Computed values

| formula | symmetry | theory | calculated band gap [eV] |
|---|---|---|---|
| Au<sub>3</sub>GaO<sub>4</sub> | #5 | HSE06 | 1.0 |
| LaAgMgSe3 | Cmcm | r2SCAN+rVV10 | 1.6 |